Computed values

With DFT (PBEsol), we obtain for orthorhombic ordered PbSbO$_{2}$Br$_{0.5}$Cl$_{0.5}$ (Amm2, orthorhombic) (-1.6% uniaxial strain along [001]) a volume per atom of 19 A^3/atom.